At the r²SCAN+rVV10 with HSE06 band edges level, the IrF$_3$(10$\bar{1}$4)/SrF$_2$(110) interface shows a valence band offset of the film with respect to the substrate of 3.41 eV and a conduction band offset of the film with respect to the substrate of -2.43 eV. At the r²SCAN+rVV10 with HSE06 band edges level, the RhF$_3$(10$\bar{1}$4)/AlF$_3$(10$\bar{1}$4) interface shows a valence band offset of the film with respect to the substrate of 2.95 eV and a conduction band offset of the film with respect to the substrate of -4.59 eV. At the r²SCAN+rVV10 with HSE06 band edges level, the LiZnN(110)/BaSnO$_3$(110) interface shows a valence band offset of the film with respect to the substrate of 2.13 eV and a conduction band offset of the film with respect to the substrate of 1.45 eV. At the r²SCAN+rVV10 with HSE06 band edges level, the AuBr(001)/CuInSe$_2$(110) interface shows a valence band offset of the film with respect to the substrate of -0.293 eV and a conduction band offset of the film with respect to the substrate of 1.47 eV. According to r²SCAN+rVV10 with HSE06 band edges, the BeS(110)/KI(110) interface, fit 3 has a valence band offset of the film with respect to the substrate of -0.0518 eV and a conduction band offset of the film with respect to the substrate of -0.684 eV. At the r²SCAN+rVV10 with HSE06 band edges level, the InP(110)/NdScO$_3$(001) interface (remark: 4f levels left out) shows a valence band offset of the film with respect to the substrate of 2.30 eV and a conduction band offset of the film with respect to the substrate of -2.43 eV. According to r²SCAN+rVV10 with HSE06 band edges, P63/mmc LaSeF(0001) on Pmn21 Cu2ZnSiS4(010) has a valence band offset of the film with respect to the substrate of 1.26 eV and a conduction band offset of the film with respect to the substrate of 1.01 eV. At the r²SCAN+rVV10 with HSE06 band edges level, the AlInP$_2$(100) [zincblende (110)]/MgO(100) interface shows a valence band offset of the film with respect to the substrate of 2.75 eV and a conduction band offset of the film with respect to the substrate of -1.75 eV. According to r²SCAN+rVV10 with HSE06 band edges, the KLaS$_2$(0001)/hexagonal MoTe$_2$(0001) interface, fit 2 has a valence band offset of the film with respect to the substrate of 0.627 eV and a conduction band offset of the film with respect to the substrate of 2.86 eV. At the r²SCAN+rVV10 with HSE06 band edges level, Fd-3m La2Zr2O7(110) on F-43m ZnS(110) shows a valence band offset of the film with respect to the substrate of -1.49 eV and a conduction band offset of the film with respect to the substrate of 0.650 eV. At the r²SCAN+rVV10 with HSE06 band edges level, the SnSe(100) (Pnma)/YVO$_4$(110) interface shows a valence band offset of the film with respect to the substrate of 3.88 eV and a conduction band offset of the film with respect to the substrate of 0.407 eV. At the r²SCAN+rVV10 with HSE06 band edges level, the LiC(011)/Si(110) interface, fit 4 shows a valence band offset of the film with respect to the substrate of -3.03 eV and a conduction band offset of the film with respect to the substrate of 0.495 eV. At the r²SCAN+rVV10 with HSE06 band edges level, the TiO$_2$(100) (P4$_2$/mnm)/AgInTe$_2$(001) interface shows a valence band offset of the film with respect to the substrate of -2.61 eV and a conduction band offset of the film with respect to the substrate of -0.0353 eV. At the r²SCAN+rVV10 with HSE06 band edges level, the Sr$_2$ZnN$_2$(001)/ZnO(11$\bar{2}$0) interface shows a valence band offset of the film with respect to the substrate of 1.03 eV and a conduction band offset of the film with respect to the substrate of 0.134 eV. At the r²SCAN+rVV10 with HSE06 band edges level, the ferroelectric orthorhombic ZrO$_2$(110)/K$_3$AuO(110) interface shows a valence band offset of the film with respect to the substrate of -0.713 eV and a conduction band offset of the film with respect to the substrate of 3.38 eV. According to r²SCAN+rVV10 with HSE06 band edges, the PbS(110)/cubic LaAlO$_3$(110) interface has a valence band offset of the film with respect to the substrate of 2.19 eV and a conduction band offset of the film with respect to the substrate of -2.24 eV.